First-principles data

α-aluminum(III) oxide in R-3c, interstitial Al, spin-polarized, total moment 0 μB at charge state +1 and 1 μB at charge state 0, not the lowest-energy structure but a metastable one at charge state +1 by DD-r2SCAN → ΔQ in the one-dimensional configuration coordinate diagram (+1/0) 2.97 amu^½ Å, ΔR_max between charge states +1 and 0 0.47 Å
monoclinic hafnium(IV) oxide in P21/c, defect pair of Al on the Hf site and a vacant O site, 4-fold Hf-coordinated O site, mean distance 2.20 Å, total magnetic moment 0 μB for q = -1 and 1 μB for q = -2 by r2SCAN (remark: the pair isn't bound at some charges; one charge would lose its carrier to a band) → ΔQ in the one-dimensional configuration coordinate diagram (-1/-2) 2.16 amu^½ Å, ΔR_max between charge states -1 and -2 0.15 Å
MgO in Fm-3m, vacancy of Mg, net spin 4 μB at charge +2 and 3 μB at charge +1 by r2SCAN (remark: the spin is unsure; one charge would lose its carrier to a band; depends on the cell's size) → ΔQ in the one-dimensional configuration coordinate diagram (+2/+1) 0.24 amu^½ Å, ΔR_max between charge states +2 and +1 0.02 Å
interstitial H near the interface of SiO2 on Si0.75Ge0.25(110) strained to Si, 0.3 Å into the Si0.75Ge0.25 from interface 1, bonded to 2 Si at charge +1, bonded to 1 Si at charge -1 by HSE06 (remark: one site in one model; this method missed its lab check; includes rebonding) → ΔQ = (Σ mi ΔR_i²)^½ between charge states +1 and -1 6.0 amu^½ Å
zinc-blende gallium monoarsenide in F-43m, F on the As site, μ_tot(q = +2) = 0 μB, μ_tot(q = +1) = 1 μB by DD-r2SCAN (remark: one charge is never the lowest (negative U)) → ΔQ in the one-dimensional configuration coordinate diagram (+2/+1) 5.08 amu^½ Å, ΔR_max between charge states +2 and +1 0.54 Å
diamond (carbon), B–vacancy pair, μ_tot(q = +1) = 0 μB, μ_tot(q = 0) = 1 μB by HSE06 → ΔQ in the one-dimensional configuration coordinate diagram (+1/0) 0.36 amu^½ Å, ΔR_max between charge states +1 and 0 0.05 Å
beta-gallium sesquioxide, defect pair of S on the O site and a vacant O site, 3-fold Ga-coordinated O site (mean distance 1.91 Å) and 3-fold Ga-coordinated O site (mean distance 1.87 Å), total magnetic moment 1 μB for q = +1 and 0 μB for q = 0, metastable configuration for q = +1 by r2SCAN (remark: one charge is never the lowest (negative U)) → ΔQ in the one-dimensional configuration coordinate diagram (+1/0) 3.30 amu^½ Å, ΔR_max between charge states +1 and 0 0.26 Å
In vacancy near the interface of HfO2 on In-terminated InAs(001), 1.0 Å in from the HfO2-covered, cation-terminated bottom (001) surface of InAs, interface 2, site coordinated to 2 As and 2 O by HSE06 (remark: one site in one model; one charge is only metastable; the defect moves or rebonds away from this site; includes a wider rearrangement of the stack; this method missed its lab check; includes rebonding) → ΔQ = (Σ mi ΔR_i²)^½ between charge states -1 and -3 31.6 amu^½ Å
zinc-blende InP in F-43m, Tc on In's site, net spin 1 μB at charge +1 and 0 μB at charge 0 by r2SCAN → ΔQ in the one-dimensional configuration coordinate diagram (+1/0) 1.26 amu^½ Å, ΔR_max between charge states +1 and 0 0.04 Å
sinoite (disilicon dinitride oxide), P on the Si site, μ_tot(q = -1) = 0 μB, μ_tot(q = -2) = 1 μB by r2SCAN (remark: it has rearranged away from the named sites; one charge is never the lowest (negative U)) → ΔQ in the one-dimensional configuration coordinate diagram (-1/-2) 4.58 amu^½ Å, ΔR_max between charge states -1 and -2 0.57 Å
sphalerite zinc telluride, vacant Zn site, μ_tot(q = -1) = 1 μB, μ_tot(q = -2) = 0 μB by r2SCAN (remark: depends on the cell's size) → ΔQ in the one-dimensional configuration coordinate diagram (-1/-2) 1.67 amu^½ Å, ΔR_max between charge states -1 and -2 0.07 Å
wurtzite zinc monoxide in P63mc, As on the Zn site, μ_tot(q = +2) = 1 μB, μ_tot(q = +1) = 0 μB by DD-r2SCAN (remark: one charge is never the lowest (negative U)) → ΔQ in the one-dimensional configuration coordinate diagram (+2/+1) 7.32 amu^½ Å, ΔR_max between charge states +2 and +1 1.20 Å
beta-trisilicon tetranitride in P63/m, defect pair of C on the N site and H in an interstitial position, N site with 3 Si ligands, mean bond length 1.73 Å, net spin moment 0 μB when the charge is +2 and 1 μB when it is +1, metastable geometry at charge +1 by HSE06 (remark: one charge is never the lowest (negative U); the pair isn't bound at some charges) → ΔQ in the one-dimensional configuration coordinate diagram (+2/+1) 3.35 amu^½ Å, ΔR_max between charge states +2 and +1 0.61 Å
wurtzite AlN in P63mc, B on Al's site next to a vacancy of N, net spin 1 μB at charge 0 and 0 μB at charge -1 by DD-r2SCAN → ΔQ in the one-dimensional configuration coordinate diagram (0/-1) 4.63 amu^½ Å, ΔR_max between charge states 0 and -1 0.97 Å
O vacancy near the interface of a ZrO2 and SiO2 bilayer on Si(001), ZrO2 outermost, 0.1 Å deep in a-ZrO2, measured from interface 3, the 2nd SiO2/ZrO2 interface, coordinated by 1 Si and 2 Zr by HSE06 (remark: one site in one model; a lower structure may be missing; this method missed its lab check; includes rebonding) → ΔQ = (Σ mi ΔR_i²)^½ between charge states +2 and 0 9.5 amu^½ Å
interstitial hydrogen close to the interface between HfO2 and GaN(0001), 4.6 Å into amorphous HfO2 from interface 2, N face (000-1) of GaN against HfO2, bonded to 1 O at charge +1 and to 3 Hf at charge -1 by HSE06 (remark: one site in one model; a metastable level; the H stays a proton, with its electrons on the stack's own atoms; this method missed its lab check; includes rebonding) → ΔQ = (Σ mi ΔR_i²)^½ between charge states 0 and -1 7.0 amu^½ Å
monoclinic indium gallium zinc oxide (InGaZnO4) in P2/m, defect pair of N on the O site and a vacant Zn site, cation-ordered structure, O site coordinated by 2 Ga + 2 Zn, average distance 1.99 Å, total magnetic moment 1 μB for q = +2 and 2 μB for q = +1, metastable configuration for q = +2 by HSE06 (remark: the same atoms are lower as another defect) → ΔQ in the one-dimensional configuration coordinate diagram (+2/+1) 5.37 amu^½ Å, ΔR_max between charge states +2 and +1 0.41 Å
cubic ceric oxide, vacant O site, μ_tot(q = +1) = 1 μB, μ_tot(q = 0) = 2 μB by HSE06 → ΔQ in the one-dimensional configuration coordinate diagram (+1/0) 1.31 amu^½ Å, ΔR_max between charge states +1 and 0 0.11 Å
zinc-blende gallium monophosphide in F-43m, Ag on the Ga site, μ_tot(q = +1) = 3 μB, μ_tot(q = 0) = 2 μB by r2SCAN (remark: the spin is unsure; one charge would lose its carrier to a band) → ΔQ in the one-dimensional configuration coordinate diagram (+1/0) 1.78 amu^½ Å, ΔR_max between charge states +1 and 0 0.07 Å
N_O near the a-Al2O3/a-InGaZnO4 interface, site with 2 Al and 2 In neighbors in amorphous Al2O3, 0.4 Å away from interface 2 by HSE06 (remark: one site in one model; a metastable level; includes a wider rearrangement of the stack; not converged with the cell's size; an unsure charge correction; this method missed its lab check; includes rebonding) → ΔQ = (Σ mi ΔR_i²)^½ between charge states +4 and +3 12.9 amu^½ Å
O_i near the a-Al2O3/a-In3GaZn2O8 interface, 6.2 Å from interface 2 inside amorphous In3GaZn2O8, coordinated by 1 In + 2 O in the +2 charge state and by 2 In + 1 Zn in the -2 state by HSE06 (remark: one site in one model; not converged with the cell's size; this method missed its lab check; includes rebonding) → ΔQ = (Σ mi ΔR_i²)^½ between charge states +2 and 0 14.1 amu^½ Å
diamond cubic elemental silicon, defect pair of a substitutional Au dopant and a substitutional Ga dopant, μ_tot(q = 0) = 2 μB, μ_tot(q = -1) = 1 μB by DD-r2SCAN (remark: the spin is unsure) → ΔQ in the one-dimensional configuration coordinate diagram (0/-1) 2.30 amu^½ Å, ΔR_max between charge states 0 and -1 0.12 Å
m-zirconium(IV) oxide, Au on the Zr site, μ_tot(q = 0) = 1 μB, μ_tot(q = -1) = 0 μB by DD-r2SCAN (remark: one charge is never the lowest (negative U)) → ΔQ in the one-dimensional configuration coordinate diagram (0/-1) 2.78 amu^½ Å, ΔR_max between charge states 0 and -1 0.20 Å
O interstitial near the Ge(001) interface with GeO2, Δz = 1.2 Å into Ge from interface 1, 2 Ge bonded in the 0 state, 2 Ge in the -2 state by HSE06 (remark: one site in one model; one charge is only metastable; its rebonding leaves an atom further out short of a bond; not converged with the cell's size; its depth differs with its charge; this method missed its lab check; includes rebonding) → ΔQ = (Σ mi ΔR_i²)^½ between charge states 0 and -2 20.1 amu^½ Å